Simulation summary

At the DFT-r2SCAN level, a (001)-oriented surface of Li3VSe4 in I-42m, tetragonal shows a surface energy of 0.15 J/m2.